BaCuTeF [P4/nmm, no. 129] by PBE0 => calculated band gap 2.58 eV; vs expt.: band gap 2.3 eV (298 K, bulk sample)
CsAuCuI3 [Ama2, no. 40] by PBE => CBM effective mass 0.33 m_e